Calculated properties

- L10 InMg, Fuchs–Sondheimer p = 0, no grain-boundary scattering, averaged over orientations: PBEsol + a Boltzmann size-effect model (remark: not checked against measurements; its bulk resistivity comes from a calculation that missed its lab check) ρ(295 K) of a square wire, w = h = 5 nm 21.1 μΩ cm, ρ(295 K) of a square wire, w = h = 10 nm 13.1 μΩ cm, ρ(295 K) of a square wire, w = h = 20 nm 9.00 μΩ cm, ρ(295 K) of a square wire, w = h = 50 nm 6.59 μΩ cm
- NbS [P-6m2], (10-10) top surface, current along [-12-10], single crystal with fully diffuse surfaces: r2SCAN + a Boltzmann size-effect model (remark: not checked against measurements; its bulk resistivity comes from a calculation that missed its lab check) ρ(295 K) of a square wire, w = h = 5 nm 43.3 μΩ cm, ρ(295 K) of a square wire, w = h = 10 nm 32.8 μΩ cm, ρ(295 K) of a square wire, w = h = 20 nm 27.7 μΩ cm
- Ti5Si3 [P63/mcm], averaged over orientations, single crystal with fully diffuse surfaces: RPBE + a Boltzmann size-effect model (remark: not checked against measurements; its bulk resistivity comes from a calculation that missed its lab check) ρ(295 K) of a square wire, w = h = 5 nm 101 μΩ cm, ρ(295 K) of a square wire, w = h = 10 nm 76.4 μΩ cm, ρ(295 K) of a square wire, w = h = 20 nm 64.8 μΩ cm, ρ(295 K) of a square wire, w = h = 50 nm 58.4 μΩ cm
- YPd [Cmcm], (101) top surface, current in that plane and perpendicular to [10-1], single crystal with fully diffuse surfaces: r2SCAN + a Boltzmann size-effect model (remark: not checked against measurements; its bulk resistivity comes from a calculation that missed its lab check) ρ(295 K) of a square wire, w = h = 5 nm 88.8 μΩ cm, ρ(295 K) of a square wire, w = h = 10 nm 56.7 μΩ cm, ρ(295 K) of a square wire, w = h = 20 nm 40.9 μΩ cm
- α-Ca, Fuchs–Sondheimer p = 0, no grain-boundary scattering, averaged over orientations: r2SCAN + a Boltzmann size-effect model (remark: not checked against measurements) ρ(295 K) of a square wire, w = h = 5 nm 30.5 μΩ cm, ρ(295 K) of a square wire, w = h = 10 nm 18.4 μΩ cm, ρ(295 K) of a square wire, w = h = 20 nm 12.2 μΩ cm, ρ(295 K) of a square wire, w = h = 50 nm 8.36 μΩ cm
- Ga2RhLi [Fm-3m, No. 225], (110)-oriented single crystal, current direction [1-10], completely diffuse boundary scattering at the surfaces: r2SCAN + a Boltzmann size-effect model (remark: not checked against measurements; its bulk resistivity comes from a calculation that missed its lab check) ρ(295 K) of a square wire, w = h = 5 nm 32.6 μΩ cm, ρ(295 K) of a square wire, w = h = 10 nm 24.0 μΩ cm, ρ(295 K) of a square wire, w = h = 20 nm 20.0 μΩ cm
- LuPd2Si2 [I4/mmm], (100) top surface, current along [010], single crystal with fully diffuse surfaces: r2SCAN + a Boltzmann size-effect model (remark: not checked against measurements; its bulk resistivity comes from a calculation that missed its lab check) ρ(295 K) of a square wire, w = h = 5 nm 57.0 μΩ cm, ρ(295 K) of a square wire, w = h = 10 nm 39.1 μΩ cm, ρ(295 K) of a square wire, w = h = 20 nm 30.3 μΩ cm
- CaNi2Si2 [I4/mmm], averaged over orientations, single crystal with fully diffuse surfaces: PBEsol + a Boltzmann size-effect model (remark: not checked against measurements; its bulk resistivity comes from a calculation that missed its lab check) ρ(295 K) of a square wire, w = h = 5 nm 31.1 μΩ cm, ρ(295 K) of a square wire, w = h = 10 nm 21.5 μΩ cm, ρ(295 K) of a square wire, w = h = 20 nm 16.8 μΩ cm, ρ(295 K) of a square wire, w = h = 50 nm 14.0 μΩ cm